PBE+D3(BJ) gives PtTe2 in P-3m1 a wavenumber of the lowest-lying optical phonon at the Brillouin zone centre (negative if imaginary) of 101.5 1/cm.

MACE-MPA-0 (machine-learned potential) gives Eu2STe in P4/mmm a wavenumber of the lowest-lying optical phonon at the Brillouin zone centre (negative if imaginary) of 37.44 1/cm.

GFN1-xTB (tight binding) gives GeSi2 in P3m1 (-1.6% biaxial strain in the (11-20) plane) a wavenumber of the lowest-lying optical phonon at the Brillouin zone centre (negative if imaginary) of 60.17 1/cm.

vdW-DF-C09 predicts that alpha-LiAlO2 in R-3m (+2.4% uniaxial strain along [1-100]) has a wavenumber of the lowest-lying optical phonon at the Brillouin zone centre (negative if imaginary) of 250.0 1/cm.